Simulation summary

When MnAsF8 in C2 is calculated with r2SCAN+U+rVV10, the V/N is 11.9 Å3/atom.